Calculated properties

At the r2SCAN+rVV10 level, Tl3AsTe3 in P2_13 shows a ρ_calc of 7.61 g cm⁻³, a decomposition energy (negative if stable) of 3 meV atom⁻¹ and an atomization energy per atom of 2.75 eV atom⁻¹.
At the r2SCAN level, Ba4MnIr4Cu in P2/m shows a ρ_calc of 7.20 g cm⁻³, a decomposition energy (negative if stable) of 86 meV atom⁻¹, an atomization energy per atom of 4.59 eV atom⁻¹ and a DOS at the Fermi level of 0.58 per eV per atom.
At the r2SCAN level, Zn13Tb4 in Im-3m shows a ρ_calc of 7.95 g cm⁻³, a decomposition energy (negative if stable) of 89 meV atom⁻¹ and a DOS at the Fermi level of 0.61 per eV per atom.
According to r2SCAN+rVV10, YLuO3 in P6_3/mmc has a ρ_calc of 7.14 g cm⁻³, a decomposition energy (negative if stable) of 78 meV atom⁻¹ and an atomization energy per atom of 7.34 eV atom⁻¹.
Experiment gives ZrCoH3 (Cmcm) a density of 6.5 g/cm³. According to r2SCAN, ZrCoH3 in Cmcm has a ρ_calc of 6.37 g cm⁻³, a decomposition energy (negative if stable) of -62 meV atom⁻¹, an atomization energy per atom of 3.93 eV atom⁻¹ and a DOS at the Fermi level of 0.20 per eV per atom.
At the r2SCAN+U level, Mo6Mg2GdNaO16 in P3m1 shows a ρ_calc of 5.78 g cm⁻³ and a decomposition energy (negative if stable) of 115 meV atom⁻¹.
At the r2SCAN level, ScPd11LaCa11F72 in P1 shows a ρ_calc of 3.89 g cm⁻³ and an atomization energy per atom of 4.08 eV atom⁻¹.
According to r2SCAN+rVV10, MoWBiKO8 in I-4 has a ρ_calc of 6.50 g cm⁻³ and an atomization energy per atom of 5.52 eV atom⁻¹.
According to HSE06, B25C6N25 in P-6m2 has a ρ_calc of 1.90 g cm⁻³ and a decomposition energy (negative if stable) of 2 meV atom⁻¹.
According to HSEsol, Zr11Lu12PO41N in Cm has a ρ_calc of 6.32 g cm⁻³ and a decomposition energy (negative if stable) of 145 meV atom⁻¹.
According to r2SCAN, ordered Mg0.25Zn0.75O in P-43m has a ρ_calc of 5.00 g cm⁻³, a decomposition energy (negative if stable) of 37 meV atom⁻¹ and an atomization energy per atom of 4.10 eV atom⁻¹.
According to r2SCAN+rVV10, Cu4Ni20Ta4CsTe4 in P4/mmm has a ρ_calc of 8.96 g cm⁻³, a decomposition energy (negative if stable) of 5 meV atom⁻¹, an atomization energy per atom of 5.08 eV atom⁻¹ and a DOS at the Fermi level of 0.25 per eV per atom.
According to r2SCAN+rVV10, Cu2MgI4 in I-42m has a ρ_calc of 4.95 g cm⁻³, a decomposition energy (negative if stable) of 55 meV atom⁻¹ and an atomization energy per atom of 2.85 eV atom⁻¹.
According to r2SCAN, PtTi35N36 in P4/mmm has a ρ_calc of 5.74 g cm⁻³, a decomposition energy (negative if stable) of 62 meV atom⁻¹, an atomization energy per atom of 6.59 eV atom⁻¹ and a DOS at the Fermi level of 0.40 per eV per atom.
At the r2SCAN+rVV10 level, AlZnBaKTe4 in I222 shows a ρ_calc of 5.18 g cm⁻³, a decomposition energy (negative if stable) of 35 meV atom⁻¹ and an atomization energy per atom of 3.43 eV atom⁻¹.
At the r2SCAN level, FeSrSi in P4/nmm (no spin) shows a ρ_calc of 3.97 g cm⁻³, an atomization energy per atom of 3.91 eV atom⁻¹ and a DOS at the Fermi level of 0.483 per eV per atom.
At the r2SCAN level, W2ZrN4 in Pbcn shows a ρ_calc of 10.75 g cm⁻³, a decomposition energy (negative if stable) of -168 meV atom⁻¹ and an atomization energy per atom of 6.96 eV atom⁻¹.
According to r2SCAN, double perovskite MoCaSr2O6 has a ρ_calc of 4.91 g cm⁻³, a decomposition energy (negative if stable) of -23 meV atom⁻¹ and an atomization energy per atom of 5.76 eV atom⁻¹.
According to r2SCAN+rVV10, ordered InSb0.25As0.25P0.5 in I-4 has a ρ_calc of 5.28 g cm⁻³, a decomposition energy (negative if stable) of 21 meV atom⁻¹ and an atomization energy per atom of 3.24 eV atom⁻¹.
At the r2SCAN level, MnFeSi2 in P21 shows a ρ_calc of 6.11 g cm⁻³, a decomposition energy (negative if stable) of 37 meV atom⁻¹, an atomization energy per atom of 4.60 eV atom⁻¹ and a DOS at the Fermi level of 0.50 per eV per atom.
At the r2SCAN level, Sn2Re2Nb3 in I4/mmm shows a ρ_calc of 11.60 g cm⁻³, an atomization energy per atom of 5.91 eV atom⁻¹ and a DOS at the Fermi level of 0.339 per eV per atom.
At the r2SCAN level, Mg2Ir3Si in P63/mmc shows a ρ_calc of 11.78 g cm⁻³, a decomposition energy (negative if stable) of 48 meV atom⁻¹, an atomization energy per atom of 5.47 eV atom⁻¹ and a DOS at the Fermi level of 0.61 per eV per atom.
According to PBEsol, PdTa6Te in Cmcm has a ρ_calc of 14.48 g cm⁻³, a decomposition energy (negative if stable) of 76 meV atom⁻¹ and a DOS at the Fermi level of 0.81 per eV per atom.
As measured, Al2TiO5 (tielite (pseudobrookite type), Cmcm) has a density of 3.73 g/cm³. According to r2SCAN, aluminum titanate in Pnma has a ρ_calc of 3.38 g cm⁻³, a decomposition energy (negative if stable) of 63 meV atom⁻¹ and an atomization energy per atom of 6.51 eV atom⁻¹.